Calculations on an N atom (in C9H22N3, which has no bond to the surface; bonded to H and 2 C) of reacted N,N'-diisopropyl-N'',N''-dimethylguanidine (turned into C9H22N3 (with H from the slab, with no bond to the surface)) on α-cristobalite SiO2(101) with 4.9 single silanols per nm² (coverage 0.61 per nm²) with PBEsol ΔSCF on r²SCAN+rVV10 geometries (remark: not checked against measurements; other products may be lower) yield a core-level N 1s binding-energy shift (relative to N bonded to H and 2 C in gaseous Hguan) of 1.22 eV.